First-principles data

Q: What does r2SCAN+rVV10 give for CsYMgCl6 (P312, trigonal)?
A: The m_e* is 4.00 m_e.

Task: estimate the DFT (r2SCAN) result for Sr2Al2GeO7 (P21, monoclinic).
Answer: m_e* 0.46 m_e

Task: estimate the DFT (r2SCAN) result for NaCe5S8 (I-4, tetragonal).
Answer: m_e* 19.00 m_e

Q: What does r2SCAN+rVV10 give for C10H8O2 (P21, monoclinic)?
A: The m_e* is 4.80 m_e.

Q: What does r2SCAN+rVV10 give for RbTl4Br5 (Immm)?
A: The m_e* is 0.58 m_e.

Task: estimate the r2SCAN+rVV10 result for UOI (C2/m, monoclinic).
Answer: m_e* 6.60 m_e

Task: estimate the r2SCAN+rVV10 result for As2S3 (C2/m, monoclinic).
Answer: m_e* 0.45 m_e

Q: What does r2SCAN+U give for FePaV2O6 (P1, triclinic)?
A: The m_e* is 31.00 m_e.

Q: What does r2SCAN+rVV10 give for Sr2SnSe3 (P-3m1, trigonal)?
A: The m_e* is 0.31 m_e.

Q: What does DFT (r2SCAN) give for Na2DyHoS4 (P2/m, monoclinic)?
A: The m_e* is 0.55 m_e.

Q: What does r2SCAN+rVV10 give for KCuSe (Cmcm, orthorhombic)?
A: The m_e* is 0.37 m_e.

Q: What does r2SCAN+rVV10 give for ScUS4 (C2/m, monoclinic)?
A: The m_e* is 7.10 m_e.

Q: What does DFT (r2SCAN) give for Cs6CdF8 (R-3, rhombohedral)?
A: The m_e* is 0.53 m_e.

Q: What does r2SCAN+U+rVV10 give for LaFe2Br8 (Cm, monoclinic)?
A: The m_e* is 19.00 m_e.

Task: estimate the r2SCAN+rVV10 result for Cd2Zn2Te3Se (C2).
Answer: m_e* 0.11 m_e

Q: What does r2SCAN+rVV10 give for K3Sb2Cl9 (P-3m1)?
A: The m_e* is 0.73 m_e.